Simulation summary

K2Li3InTe4 [Ibam] / HSEsol / formation energy -1.05 eV/atom
Sr4Mn3O9 [I4mm] / r2SCAN+U / formation energy -2.64 eV/atom
CuF2 [Pmmn] / r2SCAN+rVV10 / formation energy -1.78 eV/atom; vs experiment: CuF2 (P21/c): formation enthalpy = -543 kJ/mol (298 K)
BiTh2ON [P3m1] / r2SCANh / formation energy -2.25 eV/atom
BaCrTeO6 [C2] / r2SCAN+U / formation energy -2.08 eV/atom
Cs2CuInBr6 [R-3m] / r2SCAN+rVV10 / formation energy -1.34 eV/atom
Ag3I2Br [P-3m1] / r2SCAN+rVV10 / formation energy -0.31 eV/atom
NaCaPt2Cd [Imm2] / r²SCAN / formation energy -0.62 eV/atom
Ge(AsO4)(OH)·H2O [P-1] / r2SCAN+rVV10 / formation energy -1.34 eV/atom
NaScGe2O6 [C2/c] / GGA-PBE / formation energy -2.20 eV/atom
Ca5Mn2O7 [R-3m] / r2SCAN+U / formation energy -2.90 eV/atom
Mg2NiSi [P6_3/mmc] / GGA-PBEsol / formation energy -0.20 eV/atom
Ho4In2O9 [C2/m] / r²SCAN / formation energy -3.22 eV/atom
wulfenite (PbMoO4) / r²SCAN / formation energy -1.97 eV/atom; vs experiment: formation enthalpy = -1053.1 kJ/mol (tetragonal, 298 K)
AgCoF8 [C2/m] / r2SCAN+U / formation energy -1.29 eV/atom
CsCl-type TmAu [Pm-3m] / GGA-PBE / formation energy -0.90 eV/atom
Heusler ErPd2In / GGA-PBE / formation energy -0.83 eV/atom
BaMn2GeAs [P4/mmm] / GGA-PBE / formation energy -0.45 eV/atom
Rb2HfF6 [R-3] / PBE0 / formation energy -3.57 eV/atom
K2MnWO6 [Fm-3m] / r²SCAN / formation energy -2.17 eV/atom
RbCrBr3 [P63/mmc] / GGA-PBE / formation energy -1.09 eV/atom
MgBe2N2 [P-3m1] / r2SCAN+rVV10 / formation energy -1.26 eV/atom
Sc2Zr3Si4 [P21/c] / GGA-PBE / formation energy -0.84 eV/atom
Sr2MnPdO5 [P4/mmm] / r²SCAN / formation energy -2.22 eV/atom
HfS2 [P6_3mc] / r2SCAN+rVV10 / formation energy -1.80 eV/atom
LiNbO3-type ZnTiO3 [R3c] / r²SCAN / formation energy -2.63 eV/atom; vs experiment: ZnTiO3 (R-3): formation enthalpy = -309.1 kcal/mol (298 K)
NaSrBi [P-62m] / r2SCAN+rVV10 / formation energy -0.93 eV/atom
Mg2Ni6BH [P6_3mc] / r²SCAN / formation energy -0.20 eV/atom
CaAlSi [I41md] / r²SCAN / formation energy -0.43 eV/atom
CsTlCa2Br6 [Fm-3m] / HSEsol / formation energy -1.89 eV/atom
LuCo5 [P6/mmm] / r²SCAN / formation energy -0.10 eV/atom
Cs2CrI3Br [Fmm2] / r2SCAN+U / formation energy -1.34 eV/atom